Calculated properties

Ge1 Si5 (space group Cmc2_1), neutral Si-site vacancy (V_Si) (site 5 of 5), in the germanium-rich limit, using a cell of 36 atoms by DFT (LDA) (remark: doubtful: it includes the strain energy of another functional's geometry) -> formation energy 3.60 eV
Ge6SeTe5 (space group Cm), neutral Te vacancy (site 1 of 5), 36-atom cell, from the pure elements by DFT-r2SCAN -> formation energy 2.48 eV
Ir1 O2 (space group P4_2/mnm), neutral Ir-site vacancy (V_Ir), in the oxygen-rich limit, using a cell of 24 atoms by DFT-PBE (remark: doubtful: it includes the strain energy of another functional's geometry) -> formation energy 0.23 eV
As2 C1 Ca2 Y2 (space group P-6m2), neutral interstitial H (H_i), 28 atoms per supercell, pure elements as reference by DFT-PBEsol -> formation energy -0.75 eV
Nb1 S2 Ta1 Te2 (space group P-6m2), neutral Te-site vacancy (V_Te), 24 atoms per supercell, pure elements as reference by PET-MAD-S 1.6 (machine-learned potential) (remark: doubtful: it includes the strain energy of another functional's geometry) -> formation energy 1.76 eV
Al6 As1 P5 (space group Pm), neutral P-site vacancy (V_P) (site 3 of 5), 24 atoms per supercell, pure elements as reference by DFT-r2SCAN (remark: doubtful: it includes the strain energy of another functional's geometry) -> formation energy 4.54 eV
Pb6 S1 Se3 Te2 (space group Pm), neutral Se-on-Pb antisite (Se_Pb) (site 6 of 6), 24 atoms per supercell, pure elements as reference by DFT-PBEsol -> formation energy 2.19 eV
Co1 Ni3 Si8 (space group Cmmm), neutral Si self-interstitial (Si_i), 24 atoms per supercell, pure elements as reference by DFT-r2SCAN -> formation energy 5.17 eV
B2 Hf1 Ti1 (space group P2_1/m), neutral Ti-site vacancy (V_Ti), 32 atoms per supercell, pure elements as reference by DFT-PBE -> formation energy 4.67 eV
Si2 Ta1 (space group P3_112), neutral Ta-site vacancy (V_Ta), in the tantalum-rich limit, using a cell of 27 atoms by MACE-MPA-0 (machine-learned potential) -> formation energy 3.40 eV
Hf3 O8 Ti1 (space group I-42m), neutral interstitial H (H_i), 24 atoms per supercell, pure elements as reference by DFT (LDA) (remark: doubtful: it includes the strain energy of another functional's geometry) -> formation energy 1.49 eV
K2 Se3 (space group Cc), neutral Se-site vacancy (V_Se) (7-fold site), in the potassium-rich limit, using a cell of 30 atoms by DFT (LDA) -> formation energy -0.59 eV
Al2 As6 Ga5 P1 (space group R3m), neutral P self-interstitial (P_i), 42 atoms per supercell, pure elements as reference by revPBE (remark: doubtful: it includes the strain energy of another functional's geometry) -> formation energy 3.07 eV
Be2 Mn1 (space group P6_3/mmc), neutral Be-site vacancy (V_Be) (site 1 of 2), in the beryllium-rich limit, using a cell of 36 atoms by DFT-PBEsol -> formation energy 1.98 eV
Ge1 N8 Si4 Zr1 (space group I-4), neutral Ge-on-Si antisite (Ge_Si), 28 atoms per supercell, pure elements as reference by r2SCAN+rVV10 (remark: doubtful: it includes the strain energy of another functional's geometry) -> formation energy 2.59 eV
α-CuInSe2, neutral In-site vacancy (V_In), 32 atoms per supercell, pure elements as reference by AM05 -> formation energy 2.43 eV